crystal & space group & theory & result \\
\hline
Cs₂SiH₆ & P3̄m1, no. 164 & DFT-r2SCAN & minimum silicon–hydrogen bond distance d_min 1.61 Å; minimum cesium–hydrogen bond distance d_min 2.97 Å \\
C₂₀H₄₄N₄NiO₄P₂S₄ & P1̄, no. 2 & r2SCAN+rVV10 & minimum nitrogen–hydrogen bond distance d_min 1.02 Å; minimum hydrogen–carbon bond distance d_min 1.09 Å; minimum nitrogen–carbon bond distance d_min 1.32 Å; minimum carbon–oxygen bond distance d_min 1.46 Å; minimum phosphorus–oxygen bond distance d_min 1.58 Å; minimum carbon–sulfur bond distance d_min 1.73 Å \\
L12-ordered NiPt₃ & - & DFT-r2SCAN & minimum nickel–platinum bond distance d_min 2.72 Å \\
Co₂CrGa & P4/mmm, no. 123 & DFT-r2SCAN & minimum cobalt–chromium bond distance d_min 2.44 Å; minimum cobalt–gallium bond distance d_min 2.49 Å \\
C₁₅H₂₃NO & C2, no. 5 & r2SCAN+rVV10 & minimum hydrogen–oxygen bond distance d_min 0.97 Å; minimum carbon–hydrogen bond distance d_min 1.08 Å; C–C nearest-neighbor distance 1.39 Å; minimum carbon–nitrogen bond distance d_min 1.45 Å; minimum carbon–oxygen bond distance d_min 1.45 Å \\
Pd8Bi2P & Immm & DFT-r2SCAN & minimum palladium–phosphorus bond distance d_min 2.26 Å; minimum palladium–bismuth bond distance d_min 2.82 Å \\
Y₂NiIr & P2₁/m, no. 11 & DFT-r2SCAN & minimum nickel–iridium bond distance d_min 2.53 Å; minimum yttrium–iridium bond distance d_min 2.88 Å \\
BaAg2GaSe4 & I222 & r2SCAN+rVV10 & minimum gallium–selenium bond distance d_min 2.40 Å; minimum silver–selenium bond distance d_min 2.58 Å; minimum barium–selenium bond distance d_min 3.31 Å \\